Calculated properties

## GaMg₂CuSe₄ (I4̄2m)
Boltzmann equation in r²SCAN results
wave-like tunneling fraction of the lattice thermal conductivity at room temperature from the Boltzmann transport equation with r2SCAN: 2.07 %
r2SCAN Boltzmann-transport lattice thermal conductivity anisotropy (highest/lowest direction) at room temperature: 1.08
worst-direction phonon thermal conductivity k_ph at room temperature (Boltzmann transport, r2SCAN): 5.49 W/(m K)
average frequency-normalised phonon broadening at room temperature at the r2SCAN level: 1.6 %
average κ_L at room temperature (BTE, r2SCAN): 5.77 W/(m K)

## ZrHf₂N₄ (C2/m), temperature: 600, bands: hse06, carriers: electrons, doping: 19
phonons at Γ and the response to a field (r²SCAN) results
static dielectric constant used in AMSET: 46.0
effective POP energy: 76 meV

## Ga₃Ru₄W (Im3̄m), spin-orbit: if heavy
the Boltzmann equation for a metal (on r²SCAN's electron-phonon coupling, with PBEsol's spin-orbit correction) results
intrinsic (phonon-limited) resistivity ρ_e-ph at room temperature (r²SCAN plus SOC correction, if any): 19.48 μΩ-cm
phonon-limited electrical resistivity at room temperature in the lowest-resistivity direction: 19.48 μΩ-cm
resistivity anisotropy ρ_max/ρ_min: 1.00
electron mean free path λ at room temperature (r2SCAN, with any SOC correction): 8.1 nm
τ_Drude (300 K, r2SCAN, SOC-corrected where applicable): 14.6 fs
line resistivity at 8 nm linewidth and 300 K (square cross-section, r2SCAN with any spin-orbit coupling correction): 29.0 μΩ-cm

## Ir₃Ni (I4/mmm)
r2SCAN results
volumetric mass density: 19.65 g cm⁻³
E_compound − E_competing phases: 17 meV/atom
E_coh per atom: 6.47 eV/atom
D(E_F): 0.99 per eV per atom